[r2SCAN+rVV10] amorphous-phase Si₄O₅N₂, reaction Si-N + HCl → Si-Cl + H-N of one molecule with one Si-N bond, at one 1.75 Å bond picked for a low transition state, with the attacked Si bonded to 2 O and 2 N, and the leaving N to 3 Si at angles of 115° and 129° to the bond, at the transition state (remark: a learned potential made the glass; the attacked bond doesn't fully break): distance between the attacked Si and the leaving N = 1.85 Å, Si–Cl distance (attacked atom to the molecule's Cl) = 2.92 Å, internuclear distance r from the transferred H to the Cl of the attacking molecule = 1.72 Å, distance of the transferred hydrogen atom from the leaving nitrogen atom = 1.16 Å